Calculated properties

Cr<sub>2</sub>CuSe<sub>4</sub> (Fd-3m, No. 227), (1 0 0) surface plane by r²SCAN => adsorption energy of H by r2SCAN -0.29 eV, adsorption energy of Cl by r2SCAN -0.08 eV, adsorption energy of H less that of Cl by r2SCAN -0.20 eV
Cu<sub>3</sub>O<sub>5</sub>Sr<sub>2</sub> (Cmmm, No. 65), (1 1 1) surface plane by r²SCAN => adsorption energy of H by r2SCAN -1.89 eV, adsorption energy of CH3 by r2SCAN -0.59 eV, adsorption energy of H less that of CH3 by r2SCAN -1.30 eV
GeNbPd (Pnma, No. 62), (2 1 0) surface plane by r²SCAN => adsorption energy of H by r2SCAN -0.67 eV, adsorption energy of S by r2SCAN -1.825 eV, adsorption energy of H less that of S by r2SCAN 1.15 eV
Y3Pd5 (P-62m), (11-21) surface by r²SCAN => adsorption energy of H by r2SCAN -0.63 eV, adsorption energy of S by r2SCAN -2.695 eV, adsorption energy of H less that of S by r2SCAN 2.06 eV